[r2SCAN + T-matrix and Boltzmann transport] monoclinic gallium sesquioxide, Se dopant on an O site (SeO), O_3c site (2 oct. Ga nearest neighbors), charge-neutral, defect conc. 1E20/cm³, directional avg. (remark: this method missed its lab check): κ_ph at room temperature for a 20 nm phonon-boundary scattering length = 5.37 W/m·K, κ_ph at room temperature for a 100 nm phonon-boundary scattering length = 8.63 W/m·K, κ_ph at room temperature for a 1000 nm phonon-boundary scattering length = 13.2 W/m·K
[PBEsol (partly with r2SCAN force constants) + T-matrix and Boltzmann transport] 4H-carborundum in P63mc, P at an interstitial site (P_i), 4H polytype, +3 charge state, defect concentration 1×10²⁰ cm⁻³, free-carrier scattering neglected, directionally averaged (remark: the same calculation in r2SCAN missed its lab check on dopants that give free carriers; the defect's scattering is probably a little low; from a small supercell, whose images affect the defect strongly; the force constants are rough): phonon thermal conductivity at room temperature including only the defect's force-constant perturbation and not its mass = 276 W/m·K
[HSE06 (partly with r2SCAN force constants) + T-matrix and Boltzmann transport] beta-trisilicon tetranitride, La dopant on a Si site (LaSi), q = -1, La relaxed off-site to a vacancy–interstitial-like geometry, no electron–phonon scattering, defect density 1e20 cm⁻³, isotropic average (remark: the same calculation in r2SCAN missed its lab check on dopants that give free carriers; the defect's scattering is probably a little low; this method makes the pure crystal's conductivity far too high): κ_lat at room temperature with the defect modeled as a pure force-constant perturbation = 74.2 W/m·K
[PBEsol (partly with r2SCAN force constants) + Boltzmann transport (3- and 4-phonon and isotope scattering)] alpha-Al2O3 in R-3c, averaged over directions (remark: not checked against measurements): κ_ph at room temperature for a 20 nm phonon-boundary scattering length = 12.7 W/m·K, κ_ph at room temperature for a 100 nm phonon-boundary scattering length = 21.4 W/m·K, κ_ph at room temperature for a 1000 nm phonon-boundary scattering length = 31.2 W/m·K
[r2SCAN + T-matrix and Boltzmann transport] rock salt magnesium monoxide, magnesium vacancies, q = -2, defect density 1×10²⁰ cm⁻³, without phonon-carrier scattering (remark: this method missed its lab check on dopants that give free carriers; the defect's scattering is probably a little low; the change in the bonds probably reaches beyond the atoms calculated; a lower structure may have been missed; this charge state may not be the stable one): κ_ph at room temperature for a 20 nm phonon-boundary scattering length = 16.3 W/m·K, κ_ph at room temperature for a 100 nm phonon-boundary scattering length = 25.3 W/m·K, κ_ph at room temperature for a 1000 nm phonon-boundary scattering length = 33.9 W/m·K
[r2SCAN + T-matrix and Boltzmann transport] zinc blende boron monoarsenide, Zr dopant on a B site (ZrB), +1 charge state, Zr displaced from the lattice site on relaxation, without phonon–carrier scattering (remark: this method missed its lab check on dopants that give free carriers): k_L (300 K, defect conc. 1e17 cm⁻³) = 1400 W/m·K, lattice thermal conductivity at room temperature for a defect concentration of 1 × 10¹⁸ cm⁻³ = 1050 W/m·K, phonon contribution to the thermal conductivity at room temperature with 1 × 10¹⁹ defects per cm³ = 374 W/m·K, lattice thermal conductivity κ_L (300 K, 1e20 defects/cm³) = 99.4 W/m·K
[PBEsol (partly with r2SCAN force constants) + T-matrix and Boltzmann transport] 2H-aluminium nitride, H dopant on a N site (HN), 1×10²⁰ defects per cm³, -1 charge state, spin 1/2, H relaxed to an interstitial-like position next to its vacated site, excluding scattering by free carriers, orientationally averaged (remark: the same calculation in r2SCAN missed its lab check on dopants that give free carriers; the defect's scattering is probably a little low; leaves out scattering by the defect's spin or reorientation; the change in the bonds probably reaches beyond the atoms calculated; from a small supercell, whose images affect the defect strongly): κ_lat at room temperature with the defect modeled as a pure force-constant perturbation = 102 W/m·K
[r2SCAN + T-matrix and Boltzmann transport] zinc blende boron monophosphide, Cr at an interstitial site (Cr_i), N_defect = 1E+20 cm-3, zero defect charge (remark: this method missed its lab check): phonon thermal conductivity at room temperature including only the defect's force-constant perturbation and not its mass = 238 W/m·K